At the DFT (r2SCAN) level, AgIn4PdSr2 (Amm2, no. 38) shows an average QTAIM charge of Sr of 1.36 e, an average QTAIM charge of Pd of -1.04 e, an average QTAIM charge of Ag of -0.82 e and an average QTAIM charge of In of -0.21 e.
At the DFT (r2SCAN) level, ordered Ta2.5Nb0.5Pt (P-4m2, no. 115) shows a N(E_F) of 1.12 per eV per atom.